DFT results

Compound; Space group; Case; Functional; Remark; Result
Al2GaNAs2; No. 156; lattice fixed to that of Al2GaNP2; PBE; -; DOS near EF (about ±0.2 eV) 0.084 states/eV per atom
RuMoCN; No. 187; under 6 GPa; LDA; -; DOS near EF (about ±0.2 eV) 0.664 states/eV per atom
NbSnSe4; -; free-standing 2D crystal, lattice fixed to that of VSnSe4; PBEsol; doubtful; DOS near EF (about ±0.2 eV) 0.367 states/eV per atom
LaCu2; P6/mmm; -; PBE+SOC; -; "DOS near EF (about ±0.2 eV) 0.613 states/eV per atom; average Fermi velocity 5.354 10⁵ m/s"